Calculations on MoSeTe (Cm, No. 8) (-1% (100) biaxial strain) with r2SCAN+rVV10 yield a longest distance from Te to its first shell of neighbours of 2.716 Å and a strain normal to the (100) plane of 0.539 %.

Calculations on BeCd3S2Te2 (Pm, No. 6) (-1.5% (001) biaxial strain) with HSE yield a longest distance from Te to its first shell of neighbours of 2.848 Å and a strain normal to the (001) plane of 1.091 %.

Calculations on Mo3Se4Te4V (Pm, No. 6) (ε_[010] = -1.5%, uniaxial) with r2SCAN+rVV10 yield a longest distance from Te to its first shell of neighbours of 2.733 Å and a mean transverse strain of 0.346 %.

With HSE06+D3, we obtain for β-tellurium(IV) oxide (pressure: 2 GPa) a longest distance from Te to its first shell of neighbours of 2.120 Å and a change in volume of -6.090 %.

With HSE, we obtain for ordered Ge0.6Sn0.4Se0.2Te0.8 (Imm2, No. 44) (+2% (001) biaxial strain) a longest distance from Te to its first shell of neighbours of 3.405 Å and a strain normal to the (001) plane of -1.392 %.

Calculations on Cu3AsTe4 (Pmn21) (-1.5% biaxial strain in the (001) plane) with r²SCAN yield a longest distance from Te to its first shell of neighbours of 2.706 Å and a strain normal to the (001) plane of 1.085 %.

With r²SCAN, we obtain for Ge2Sc7Te2 (Imm2, No. 44) (ε_[001] = +0.75%, uniaxial) a longest distance from Te to its first shell of neighbours of 3.070 Å and a mean transverse strain of -0.208 %.

With r²SCAN, we obtain for ordered SnCdSe1.5Te0.5 (C2/m, No. 12) (pressure: 1 GPa) a longest distance from Te to its first shell of neighbours of 3.083 Å and a change in volume of -1.728 %.